DFT results

[rev-vdW-DF2] SiO2(101) (α-cristobalite, 4.9 single silanols/nm²), band of the C-H stretch of CH bonded to two C and Hf (5 modes per cell) at the reacting site before the step O-Hf(C5H5)(OH)2* + H2O → O-Hf(OH)3* + CpH (earlier: HfCp(NMe2)3 binds at O-H and loses NMe2 as HNMe2, then H2O replaces the grafted group's NMe2 with OH, releasing HNMe2 (twice)), simulation cell of 1.6 nm² (remark: such values missed their lab check in r2SCAN+rVV10): intensity-weighted mean harmonic frequency = 3133 1/cm